When monoclinic Hf3S2Se2Te2 (C2/m) is calculated with PBEsol (remark: doubtful), the electronic density of states near the Fermi level (within about 0.2 eV) is 0.115 states/eV per atom.

When rhombohedral Au4Cd (R-3m) is calculated with PBE, the electronic density of states near the Fermi level (within about 0.2 eV) is 0.301 states/eV per atom.